First-principles data

Task: estimate the AMSET (on r²SCAN's bands) result for Zn₃In₄Te₉ (space group C2) (light: sun, lifetime: 1, gap: HSE06, bands: semilocal).
Answer: mobility of electrons in the cell 286.6 cm²/(V s) and mobility of holes in the cell 95.4 cm²/(V s)